Computed values

O vacancy near the amorphous ZrO2/amorphous Al2O3 interface (0.6 Å into the amorphous ZrO2 from interface 1, total charge 0, reaction: the O vacancy + H2 → 2 H on its cations) was studied in HSE06 (remark: one path at one site in one model; the H2 is bound to the site; an end point may not be fully relaxed; the start is hardly a minimum; the climb out of an intermediate well exceeds this barrier; more than one step, with one saddle converged; not checked against measurements), where its energy barrier from the initial state to the transition state equals 0.02 eV. Within HISS, an O vacancy near the interface of SiO2 on the polar faces of GaN (6.1 Å into the amorphous SiO2 from interface 1, the Ga face, (0001), of GaN against SiO2, total charge 0, reaction: Si-Si + H2 → Si-H + H-Si) (remark: one path at one site in one model; may include a change elsewhere in the stack; not checked against measurements) is found to have an energy barrier from the initial state to the transition state of 2.03 eV, an activation energy of the reverse reaction of 4.06 eV and an energy difference between final and initial states, E_f − Ei of -2.03 eV.